Simulation summary

compound & case & functional & remark & mean length of the C-Mo bonds to the surface [Å] & mean length of the O-Mo bonds to the surface [Å] & mean Bader charge of a molecule's largest adsorbed fragment [e] & change in the cell's dipole moment from the uninhibited surface (positive if its positive end points outward) [e Å] \\
\hline
clean Mo(110) surface & inhibitor layer of pivalic acid (bound by tBuCOOH → C5H9O* + O* + ½ H2), in-plane cell area 1.54 nm², areal density of 0.7 molecules/nm² & r²SCAN+rVV10 & the first product reacted further & 2.28 & 2.21 & -1.20 & 0.36 \\